First-principles data

r2SCAN+rVV10 gives a Ni (001)/ZrN (001) stack an interfacial cleavage energy of 3.28 J/m², a min(W_sep, 2γ_metal) of 3.28 J/m², a wetting angle of 82.7 deg and an interfacial distance of 2.17 angstrom.